Calculated properties

compound  symmetry  system  theory  remark  result
Ge2SbAlTe5  P3m1, #156  neutral F_{i}, 36 atoms per supercell  hybrid DFT (HSE06)  doubtful: the step to a band edge, which was taken from another method's bands, may not hold here  calculated gap between filled and empty levels 0.000 eV
In2AsO5  P-1, #2  -  DFT (LDA)  -  formation energy -1.60 eV per atom
LiCuO(110) slab  I4/mmm, #139  slab thickness = 12.0 Å  DFT-PBE  -  ionization potential 3.94 eV
PdNb2S6  C2/m, #12  2D sheet, 1L nanosheet  PBE+D3(BJ)  -  mean distance to the nearest neighbour 2.402 Å; height between the outermost atoms 3.679 Å; lattice constant a 3.240 Å; lattice constant b 18.03 Å